Ag2HgSiTe4 (space group I-42m) / PBEsol / formation energy: 0.0 eV per atom
PbSiS₄ (space group P4̄m2, tetragonal) / LDA / formation energy: -0.3 eV per atom
ThCN (space group C2/m, monoclinic) / r²SCAN+SOC (remark: doubtful: it includes the strain energy of another functional's geometry) / formation energy: -1.2 eV per atom
MgPb₃ (space group Pm3̄m, cubic) / MACE-MPA-0 (machine-learned potential) / formation energy: 0.0 eV per atom
LaRe₃Si₂ (space group P6/mmm, hexagonal) / RPBE (remark: doubtful: it includes the strain energy of another functional's geometry) / formation energy: -0.2 eV per atom
CuCdSn₂O₆ (space group R3, rhombohedral) / AM05 (remark: doubtful: it includes the strain energy of another functional's geometry) / formation energy: -1.2 eV per atom
Si2SbAsTe5 (space group P3m1) / rev-vdW-DF2 / formation energy: 0.0 eV per atom
NaBiSe2 (space group Imma) / PBE / formation energy: -0.7 eV per atom
AuNiS2 (space group R-3m) / PW91 (remark: doubtful: it includes the strain energy of another functional's geometry) / formation energy: -0.2 eV per atom
Ni6GeSi5 (space group Pmm2) / LDA (remark: doubtful: it includes the strain energy of another functional's geometry) / formation energy: -0.4 eV per atom
Sr₂ZrNbO₆ (space group I4/m, tetragonal) / AM05 / formation energy: -3.2 eV per atom
D019 Fe₃Ge (space group P6₃/mmc, hexagonal) / revTPSS (remark: doubtful: it includes the strain energy of another functional's geometry) / formation energy: -0.2 eV per atom